Calculated properties

| Crystal | Space group | System | Theory | Remark | Result |
|---|---|---|---|---|---|
| YGaAl2 | P4/mmm, No. 123 | In(Al) center, 1 of 16 replaced | LDA (VWN) | - | N(E) within ~0.4 eV of EF 0.356 states/eV per atom |
| PtPdAuBi | F-43m | Pb substituting for Bi, 1 in 8 | r2SCAN+SOC | doubtful | N(E) within ~0.4 eV of EF 0.411 states/eV per atom |
| Lu4CO3 | Pm-3m | - | HSE06 | - | N(E) within ~0.4 eV of EF 0.222 states/eV per atom |
| TiTa3Nb2C3 | P3m1, No. 156 | neutral Vac(C) center (site 3 of 3), periodic cell with 36 atoms | r2SCAN+D3(BJ)-ATM | - | N(E) within ~0.4 eV of EF 0.466 states/eV per atom |
| Ga4Al2N5As | P3m1, No. 156 | O(N) center (site 5 of 5), 1 of 15 replaced | LDA | - | N(E) within ~0.4 eV of EF 0.155 states/eV per atom |
| Sb3Te2 | R-3m | neutral Sb vacancy (6-fold site), 65-atom cell | SOGGA | - | N(E) within ~0.4 eV of EF 0.585 states/eV per atom |
| MoPt2-type WPt2 | - | Al(Pt) center, 1 of 18 replaced | HSE06 | - | N(E) within ~0.4 eV of EF 0.415 states/eV per atom |
| TaNbCu2Al2 | Amm2, No. 38 | neutral Vac(Cu) center (site 3 of 3), periodic cell with 36 atoms | HSE06 | doubtful: the average over energy may be far from the value at the Fermi level itself, and can even change the other way | N(E) within ~0.4 eV of EF 0.470 states/eV per atom |
| Zr6VSb2 | P31m, No. 157 | - | r2SCAN+SOC | - | N(E) within ~0.4 eV of EF 0.816 states/eV per atom |
| MgScPd4Ga2 | R-3m | - | r2SCAN+D3(BJ)-ATM | - | N(E) within ~0.4 eV of EF 0.418 states/eV per atom |
| La8Sb5Te | I-4, No. 82 | neutral Vac(Sb) center (site 2 of 2), periodic cell with 28 atoms | r2SCAN+D3(BJ) | - | N(E) within ~0.4 eV of EF 0.969 states/eV per atom |
| RbF2 | I4/mmm, No. 139 | Ba(Rb) center, 1 of 8 replaced | PBEsol | - | N(E) within ~0.4 eV of EF 0.846 states/eV per atom |
| inverse perovskite Sc3InN | - | Cd(In) center, 1 of 7 replaced | PBEsol | - | N(E) within ~0.4 eV of EF 0.435 states/eV per atom |
| CaNb2Ru3 | P4/mmm, No. 123 | Au(Ru) center (14-fold site), 1 of 12 replaced | AM05 | - | N(E) within ~0.4 eV of EF 0.691 states/eV per atom |
| Mo5Si3 | C2/c, No. 15 | Fe(Si) center (next to 8 Mo and 2 Si), 1 of 12 replaced | HSE06 | - | N(E) within ~0.4 eV of EF 0.473 states/eV per atom |
| LaVN2 | P3_1, No. 144 | - | HSE06 | - | N(E) within ~0.4 eV of EF 0.447 states/eV per atom |
| TiSnTaS6 | Cm, No. 8 | neutral S(i) center, periodic cell with 27 atoms | vdW-DF-cx | - | N(E) within ~0.4 eV of EF 0.358 states/eV per atom |
| MnFe2Al | F-43m, No. 216 | neutral Vac(Mn) center, periodic cell with 32 atoms | r2SCAN | - | N(E) within ~0.4 eV of EF 0.941 states/eV per atom; spin polarisation of the electronic states near the Fermi level -2.78 %; highest spin magnetic moment among all atomic sites 3.330 Bohr magnetons |
| LiBa2PtO6 | Fm-3m, No. 225 | neutral Vac(Ba) center, periodic cell with 40 atoms | r2SCAN-L | - | N(E) within ~0.4 eV of EF 0.841 states/eV per atom |
| Zr2Pd9Ga | P4/mmm | Hf substituting for Zr, 1 in 4 | r2SCAN | - | N(E) within ~0.4 eV of EF 0.305 states/eV per atom |
| delta-WN | - | - | HSE06 | - | N(E) within ~0.4 eV of EF 0.429 states/eV per atom |
| Ti7NbN8 | R-3m, No. 166 | - | SOGGA | - | N(E) within ~0.4 eV of EF 0.419 states/eV per atom |
| La2Pt4SnSi3 | P-4m2, No. 115 | neutral La(Pt) center (site 1 of 3), periodic cell with 30 atoms | HSE06 | - | N(E) within ~0.4 eV of EF 0.359 states/eV per atom |
| Ru7CoAl8 | Cmmm | - | HISS | - | N(E) within ~0.4 eV of EF 0.476 states/eV per atom |